First-principles data

| Compound | Symmetry | Case | Method | Remark | Result |
|---|---|---|---|---|---|
| CsScCdBr6 | P312 | - | r2SCAN | - | density 3.623 g/cm3; mean nearest-neighbour distance 2.786 Å; unit-cell edge length a 7.047 Å; unit cell dimension c 8.203 Å; average of the 2 shortest interatomic distances from the Br site 2.724 Å |
| HfAs | #160 | - | r2SCAN | - | density 10.64 g/cm3; mean nearest-neighbour distance 2.675 Å; unit-cell edge length a 3.732 Å; unit cell dimension c 19.68 Å; average of the 6 shortest interatomic distances from the Hf site 2.709 Å |
| Ru₃NbN₄ | #221 | - | PBEsol | - | density 9.515 g/cm3; mean nearest-neighbour distance 2.145 Å; unit-cell edge length a 4.289 Å; average of the 6 shortest interatomic distances from the Ru site 2.145 Å |
| full-Heusler MnCo₂Al | - | biaxial ε∥ = +1.6%, (001) plane | r2SCAN | - | density 7.196 g/cm3; mean nearest-neighbour distance 2.465 Å; d_min(Al–first shell) 2.465 Å; distance from aluminum to the furthest atom in its first coordination sphere 2.465 Å; out-of-plane strain normal to (001) -1.544 % |
| LaLuScCu3 | I4/mmm | - | r2SCAN | - | density 7.681 g/cm3; mean nearest-neighbour distance 2.871 Å; unit-cell edge length a 4.784 Å; unit cell dimension c 20.76 Å; mean first-shell distance at the Cu site 3.098 Å |
| Cd₂SO | #8 | - | PBEsol | - | density 5.706 g/cm3; mean nearest-neighbour distance 2.286 Å; unit-cell edge length a 13.77 Å; lattice parameter b 3.936 Å; unit cell dimension c 6.605 Å; interaxial angle β in the conventional cell 117.5 ° |
| KLiBe₂As₂ | #164 | - | r2SCAN | - | density 3.143 g/cm3; mean nearest-neighbour distance 2.512 Å; unit-cell edge length a 3.823 Å; unit cell dimension c 8.930 Å; average of the 3 shortest interatomic distances from the As site 2.210 Å |
| ZnCdO₂ | #115 | - | r2SCAN | - | density 6.224 g/cm3; mean nearest-neighbour distance 2.040 Å; average nearest-neighbor distance around Zn (CN = 4) 1.989 Å; average nearest-neighbor distance around Cd (CN = 4) 2.196 Å |
| TiGa₃N₄ | #221 | - | r2SCAN | - | density 6.713 g/cm3; mean nearest-neighbour distance 2.131 Å; unit-cell edge length a 4.262 Å; average nearest-neighbor distance around Ga (CN = 6) 2.131 Å; average nearest-neighbor distance around Ti (CN = 6) 2.131 Å |
| HgGaAlTe2SSe | P1 | - | r2SCAN | - | density 5.479 g/cm3; mean nearest-neighbour distance 2.458 Å; unit-cell edge length a 5.959 Å; lattice parameter b 6.124 Å; unit cell dimension c 6.907 Å; average nearest-neighbor distance around S (CN = 3) 2.427 Å |
| GaAl2B2Sb5 | Imm2 | - | r2SCAN | - | density 5.117 g/cm3; mean nearest-neighbour distance 2.493 Å; unit-cell edge length a 4.072 Å; lattice parameter b 4.079 Å; unit cell dimension c 29.46 Å; average of the 4 shortest interatomic distances from the Sb site 2.520 Å |
| Mn4STe3 | R3m | - | r2SCAN | not the ground state | density 4.436 g/cm3; mean nearest-neighbour distance 2.633 Å; unit-cell edge length a 4.367 Å; unit cell dimension c 43.15 Å; average of the 4 shortest interatomic distances from the Mn site 2.688 Å |
| NiNbAl2 | P4/mmm | - | r2SCAN | - | density 5.950 g/cm3; mean nearest-neighbour distance 2.708 Å; unit-cell edge length a 3.916 Å; unit cell dimension c 3.741 Å; average of the 12 shortest interatomic distances from the Ni site 2.728 Å |
| Mg2Sn4BiAs3 | Cm | - | PBEsol | - | density 6.264 g/cm3; mean nearest-neighbour distance 2.810 Å; unit-cell edge length a 16.40 Å; lattice parameter b 4.500 Å; unit cell dimension c 6.880 Å; interaxial angle β in the conventional cell 90.99 ° |
| Cs₂SrZn₂S₄ | #12 | - | r2SCAN | - | density 4.009 g/cm3; mean nearest-neighbour distance 2.652 Å; unit-cell edge length a 15.92 Å; lattice parameter b 4.121 Å; unit cell dimension c 8.221 Å; interaxial angle β in the conventional cell 109.9 ° |
| LaTiN₂ | #123 | - | r2SCAN | - | density 6.149 g/cm3; mean nearest-neighbour distance 2.197 Å; unit-cell edge length a 4.068 Å; unit cell dimension c 3.505 Å; average of the 4 shortest interatomic distances from the Ti site 2.034 Å |
| K₂VI₃F | #71 | - | HSE06 | - | density 3.855 g/cm3; mean nearest-neighbour distance 2.854 Å; unit-cell edge length a 4.220 Å; lattice parameter b 5.807 Å; unit cell dimension c 18.59 Å; mean first-shell distance at the I site 2.918 Å |
| Mg₂CdZnS₄ | #38 | - | r2SCAN | - | density 3.267 g/cm3; mean nearest-neighbour distance 2.404 Å; unit-cell edge length a 3.992 Å; lattice parameter b 8.023 Å; unit cell dimension c 11.26 Å; average of the 4 shortest interatomic distances from the S site 2.447 Å |
| Ni₇PdSi₄ | #121 | - | PBEsol | - | density 6.986 g/cm3; mean nearest-neighbour distance 2.282 Å; unit-cell edge length a 5.196 Å; unit cell dimension c 11.09 Å; mean first-shell distance at the Ni site 2.497 Å |
| LaCuAs | #187 | - | PBEsol | - | density 7.372 g/cm3; mean nearest-neighbour distance 2.654 Å; unit-cell edge length a 4.136 Å; unit cell dimension c 4.217 Å; average of the 3 shortest interatomic distances from the Cu site 2.388 Å |
| CoNiGa₂ | #123 | - | r2SCAN | - | density 8.986 g/cm3; mean nearest-neighbour distance 2.490 Å; unit-cell edge length a 4.019 Å; unit cell dimension c 2.941 Å; average of the 8 shortest interatomic distances from the Ga site 2.490 Å |
| Rb₂MnF₅Br | #107 | - | r2SCAN | - | density 3.805 g/cm3; mean nearest-neighbour distance 2.157 Å; unit-cell edge length a 6.615 Å; unit cell dimension c 7.993 Å; mean first-shell distance at the F site 1.813 Å |
| CsRbSn2F6 | Amm2 | - | PBEsol | - | density 4.200 g/cm3; mean nearest-neighbour distance 2.254 Å; unit-cell edge length a 6.413 Å; lattice parameter b 4.462 Å; average of the 3 shortest interatomic distances from the Sn site 2.116 Å |
| Pt3S8 | R-3 | - | r2SCAN | - | density 6.959 g/cm3; mean nearest-neighbour distance 2.160 Å; unit-cell edge length a 8.439 Å; unit cell dimension c 9.770 Å; average nearest-neighbor distance around S (CN = 3) 2.329 Å |